{"compound": "interstitial C near the SiO2 interfaces with the +c and −c polar faces of 4H-SiC (interface model 3)", "system": "0.6 Å into the amorphous SiO2 from interface 2, the C face, (000-1), of 4H-SiC against SiO2, bonded to 1 C + 1 O at charge +2, bonded to 1 C + 1 H + 2 Si at charge -2, Fermi level at the VBM of 4H-SiC, against graphite", "method": "r2SCAN", "remark": "one site in one model; the defect moves or rebonds away from this site; not checked against measurements", "ΔH_f (q = -2) [eV]": 7.99}
{"compound": "clean monoclinic HfO2(-111) slab", "system": "surface Hf atom (bonded to 6 O, and to O of the adsorbate; 1.4 Å below the adsorbate-free surface's top heavy atom; one of 3 alike) beside intact adsorbed dicobalt hexacarbonyl tert-butylacetylene, surface concentration Γ = 0.76 nm⁻²", "method": "r²SCAN ΔSCF on r²SCAN+rVV10 geometries", "remark": "its lab check passed, but had no case like this; its calibration, in a metal, may not carry over; at best metastable, as a reacted form is lower; less sure, as electrons probably drifted into a level that the hole pulls down; less sure for a transition metal in a compound", "Hf 4f7/2 core-level binding energy (CLBE, from the surface's pre-adsorption vacuum level, aligned to one measured peak) [eV]": 21.67}